Computed values

compound; space group; theory; E_form [eV atom⁻¹]
NbNi6Al; P4/mmm; r²SCAN; -0.4
AlAuMgCa; No. 36; r²SCAN; -0.6
HfMgLi2Se4; No. 10; r²SCAN; -1.5
PtCo5Ti6; No. 71; r²SCAN; -0.5
Ba2Tb2Cu2Ti2O11; P4/mmm; r²SCAN; -2.9
ReAcK2O6; No. 225; r²SCAN; -2.4
Mg8NiAu2; C2/m; r²SCAN; -0.3
Al2Au2Sm; No. 129; r²SCAN; -0.8
La3ON2; No. 164; r²SCAN; -2.1
PtH2Br4; No. 2; r²SCAN+rVV10; -0.2
C14H15Cl2N3Zn; P-1; r²SCAN+rVV10; -0.2
CuTb3GeSe7; No. 173; r²SCAN; -1.5
FeSr2SbO6; No. 225; r²SCAN+U; -2.5
AlGa2Cu9; No. 123; r²SCAN; -0.1
YbBe2AsP; P3m1; r²SCAN; -0.8
InZrY2; No. 123; r²SCAN; -0.2
PbAgAc; No. 186; r²SCAN; -0.6
Zn3Zr2; No. 63; r²SCAN; -0.3
Ta2CrHg2S6; No. 12; r²SCAN+rVV10; -0.9
Ta6C5; P3112; r²SCAN; -0.7
WFe22B6; F-43m; r²SCAN; -0.1
AlPbIO6; No. 149; r²SCAN; -1.4
La4Sb2AsSe; No. 10; r²SCAN+rVV10; -1.8
In3IrTi12; No. 123; r²SCAN; -0.3
PdY6Te5; No. 12; r²SCAN+rVV10; -1.5
Tm2CuS2O14Te2; No. 2; r²SCAN+U; -2.1
InPd3Mg2Y3; No. 38; r²SCAN; -0.8
YTi6Ge4; R-3m; r²SCAN; -0.7
In2Zn3O6; No. 160; r²SCAN; -1.6
Cu2Te3; No. 166; r²SCAN+rVV10; 0.0
Nb2Se3; No. 11; r²SCAN+rVV10; -1.0
AlNaFr2As2; No. 72; r²SCAN+rVV10; -0.7